At the r2SCAN, from the Fermi surface level, ZnSe (space group Fm-3m) shows a mean intraband plasma frequency of 2.40 eV.
At the r2SCAN meta-GGA level, Ba2HfS4 (space group I4/mmm) shows a compression modulus of 62 GPa.
At the Boltzmann equation in PET-MAD, on a structure that the potential relaxed and DFT didn't level, Bi<sub>2</sub>CdO<sub>9</sub>Sb<sub>2</sub> (space group P2/c, no. 13) (temperature: 300) shows an isotropic average of the lattice thermal conductivity κ<sub>l</sub> at 300 K from MLP-based BTE calculations of 1.55 W m-1 K-1, a κ<sub>ph</sub> at 300 K along the most thermally conductive direction, from the BTE using a machine learning potential (MLP) of 1.66 W m-1 K-1, a min. principal κ<sub>L</sub> (300 K, BTE, MLIP) of 1.46 W m-1 K-1, a κ<sub>L</sub> anisotropy (max/min) at 300 K from the phonon BTE with an ML potential of 1.13, a κ<sub>L</sub>,avg (300 K, isotopically pure, BTE, MLIP) of 1.55 W m-1 K-1 and a mean frequency-normalised phonon linewidth at 300 K from MLIP-based Boltzmann transport of 3.21 %.
At the r2SCAN+U level, black dioptase (copper metasilicate) shows a compression modulus of 89 GPa.